When substitutional P on the Ga site at the Ga-core 90° Shockley partial in GaAs [F-43m] (Burgers vector 1/6⟨112⟩, line along ⟨110⟩, glide plane (111), core structure: glide set, with the double-period reconstruction, one defect per 16.0 Å of line) is calculated with HSE06 on r2SCAN geometries (remark: the same calculation in r2SCAN missed its lab check in Si), the binding energy to the dislocation (positive if they attract, charge 0) is 1.60 eV.

When substitutional Ti on the Si site at the Si-core 90° Shockley partial in SiC [F-43m] (Burgers vector 1/6⟨112⟩, line along ⟨110⟩, glide plane (111), core structure: glide set, with the double-period reconstruction, one defect per 12.3 Å of line) is calculated with dielectric-dependent r2SCAN hybrid on r2SCAN geometries (remark: the same calculation in r2SCAN missed its lab check in Si), the binding energy to the dislocation (positive if they attract, charge 0) is 0.85 eV.

We ran r2SCAN on Ge_Sb at the Ga core of the 90° Shockley partial dislocation in GaSb [F-43m] (Burgers vector 1/6⟨112⟩, line along ⟨110⟩, glide plane (111), core structure: glide set, with the double-period reconstruction, one defect per 17.3 Å of line) (remark: this method missed its lab check in Si; only the best place tried, as it's hardly bound or is repelled; includes the potential of a charged line, which depends on the cell) and found that its binding energy to the dislocation (positive if they attract, charge -1) is -0.18 eV.

When Al on In's site at the P core of the 90° Shockley partial in InP [F-43m] (Burgers vector 1/6⟨112⟩, line along ⟨110⟩, glide plane (111), core structure: glide set, with the double-period reconstruction, one defect per 16.7 Å of line) is calculated with r2SCAN (remark: this method missed its lab check in Si), the binding energy to the dislocation (positive if they attract, Fermi level 0.49 eV above the valence band) is 0.19 eV and the binding energy to the dislocation (positive if they attract, Fermi level 1.03 eV above the valence band) is 0.19 eV.

When substitutional W on the Si site at a perfect screw dislocation in Si [Fd-3m] (Burgers vector 1/2⟨110⟩, line along ⟨110⟩, core structure: glide set, reconstructed with a double period, one defect per 15.4 Å of line) is calculated with r2SCAN (remark: this method missed its lab check), the binding energy to the dislocation (positive if they attract, Fermi level 0.21 eV above the valence band) is 0.97 eV and the binding energy to the dislocation (positive if they attract, Fermi level 0.57 eV above the valence band) is 0.97 eV.

We ran RPBE on PBEsol geometries on Ar on Ta's site at the 1/2⟨111⟩ 71° mixed dislocation in Ta [Im-3m] (Burgers vector 1/2⟨111⟩, line along ⟨111⟩, glide plane (110), one defect per 8.5 Å of line) (remark: the same calculation in r2SCAN missed its lab check) and found that its binding energy to the dislocation (positive if they attract) is 0.93 eV.

We ran r2SCAN on PBEsol geometries on V on Au's site at the 1/2⟨110⟩ 60° dislocation in Au [Fm-3m] (Burgers vector 1/2⟨110⟩, line along ⟨110⟩, glide plane (111), one defect per 8.7 Å of line) (remark: this method missed its lab check in other metals; only the best place tried, as it's hardly bound or is repelled) and found that its binding energy to the dislocation (positive if they attract) is 0.00 eV.

When F interstitial at the Lomer dislocation in Ge [Fd-3m] (Burgers vector 1/2⟨110⟩, line along ⟨110⟩, glide plane (001), core structure: 5/7 ring, one defect per 16.1 Å of line) is calculated with r2SCAN (remark: this method missed its lab check in Si; the crystal between the cell's cores is strongly sheared), the binding energy to the dislocation (positive if they attract, charge -1) is 0.92 eV.

We ran HSE06 on r2SCAN geometries on Cr substituting for Al at a mixed (a+c) threading dislocation in AlN [P63mc] (Burgers vector b = 1/3⟨11-23⟩, ξ ∥ [0001], glide plane (1-100), most stable core structure found, defect spacing of 10.0 Å along the dislocation line) (remark: the same calculation in r2SCAN missed its lab check in Si; may not be converged with the cell's size) and found that its binding energy to the dislocation (positive if they attract, charge 0) is 1.68 eV, its binding energy to the dislocation (positive if they attract, charge +1) is 0.97 eV and its binding energy to the dislocation (positive if they attract, charge -1) is 1.99 eV.

When Ni_Ga at the P core of the 90° Shockley partial dislocation in GaP [F-43m] (Burgers vector 1/6⟨112⟩, line along ⟨110⟩, glide plane (111), core structure: glide set, with the double-period reconstruction, one defect per 15.4 Å of line) is calculated with r2SCAN (remark: this method missed its lab check in Si; includes the potential of a charged line, which depends on the cell), the binding energy to the dislocation (positive if they attract, Fermi level at mid-gap, charge -2 at the core and -1 in the bulk) is 1.23 eV, the binding energy to the dislocation (positive if they attract, charge -1) is 1.01 eV and the binding energy to the dislocation (positive if they attract, charge -2) is 1.61 eV.

We ran r2SCAN on interstitial F at the threading edge (a-type) dislocation in GaN [P63mc] (Burgers vector 1/3⟨11-20⟩, line along [0001], glide plane (1-100), core structure: 8 ring, one defect per 10.4 Å of line) (remark: this method missed its lab check in Si; the clean core has a lower form, which was corrected for; the core shifts or is rebuilt, so it depends on the defects' spacing) and found that its binding energy to the dislocation (positive if they attract, Fermi level 0.5 eV above the valence band) is 4.15 eV and its binding energy to the dislocation (positive if they attract, Fermi level 2.03 eV above the valence band) is 3.83 eV.

When P on Mo's site at the ⟨100⟩ edge dislocation in Mo [Im-3m] (Burgers vector ⟨100⟩, line along ⟨011⟩, glide plane (011), one defect per 8.9 Å of line) is calculated with r2SCAN on PBEsol geometries (remark: this method missed its lab check in other metals), the binding energy to the dislocation (positive if they attract) is 2.77 eV.

We ran HSE06 on r2SCAN geometries on Zn_Al at the As core of the 30° Shockley partial dislocation in AlAs [F-43m] (Burgers vector 1/6⟨112⟩, line along ⟨110⟩, glide plane (111), core structure: glide set, with its core atoms paired along the line, one defect per 16.1 Å of line) (remark: the same calculation in r2SCAN missed its lab check in Si; includes the potential of a charged line, which depends on the cell) and found that its binding energy to the dislocation (positive if they attract, Fermi level 0.68 eV above the valence band) is 0.41 eV and its binding energy to the dislocation (positive if they attract, Fermi level 1.34 eV above the valence band) is 0.41 eV.

When C-site W impurity at the 90-degree Shockley partial dislocation in C [Fd-3m] (Burgers vector 1/6⟨112⟩, line along ⟨110⟩, glide plane (111), core structure: glide set, with the double-period reconstruction, one defect per 10.1 Å of line) is calculated with r2SCAN (remark: this method missed its lab check in Si), the binding energy to the dislocation (positive if they attract, charge 0) is 5.81 eV, the binding energy to the dislocation (positive if they attract, charge +1) is 5.50 eV and the binding energy to the dislocation (positive if they attract, charge -1) is 6.26 eV.